DFT results

Task: estimate the GGA-PBEsol result for Y2O2Cl5 (space group Cmmm).
Answer: energy of formation -1.62 eV/atom

Q: What does LDA give for ordered Mg2.5Cd0.5Ga (space group Amm2) (remark: doubtful: it includes the strain energy of another functional's geometry)?
A: The energy of formation is -0.10 eV/atom.

Task: estimate the HSE result for SrSbO3 (space group R3).
Answer: energy of formation -2.03 eV/atom

Task: estimate the TPSS result for CdPb2SeTe2 (space group C2/m) (remark: doubtful: it includes the strain energy of another functional's geometry).
Answer: energy of formation -0.41 eV/atom